At the r2SCAN level, CoNi₂B (121) (space group #62) shows a surface energy per unit area of 2.51 J m⁻².
According to r2SCAN, NbMnCo₃Si (0001) (space group #160) has a surface energy per unit area of 2.47 J m⁻².
At the r2SCAN level, CoCu₂Ga₇ (101) (space group #128) (spin polarization neglected) shows a surface energy per unit area of 0.88 J m⁻².
At the r2SCAN level, the (100) surface of Sc2AgZn (space group Fm-3m) shows a surface energy per unit area of 1.56 J m⁻².